Calculated properties

| Crystal | Symmetry | System | Theory | Result |
|---|---|---|---|---|
| K2SO3 (dipotassium sulfite) | P-3m1 | radium at the potassium position (site 3 of 3), 1 out of 12 | MGGAC | total spin magnetic moment of the cell 1.001 μ_B; highest spin magnetic moment among all atomic sites 0.107 μ_B |
| Hf4FePt | P4/mcc | - | DFT (r2SCAN) | lattice parameter along the a axis 6.373 angstrom; c 5.606 angstrom; mass per unit volume 14.07 g/cm^3; nearest-neighbor distance averaged over all atoms 2.669 angstrom; shortest nearest-neighbor distance 2.642 angstrom |
| VHf3S8 | P2/m | neutral hafnium vacancy defect (site 3 of 3), 24-atom host supercell | HSE12 | total spin magnetic moment of the cell 1.985 μ_B; highest spin magnetic moment among all atomic sites 1.315 μ_B |
| ZrGa2-type Al2Ti | - | silicon at the aluminum position (site 1 of 3), 1 out of 24 | DFT (r2SCAN) | ΔE_sub 0.02 eV |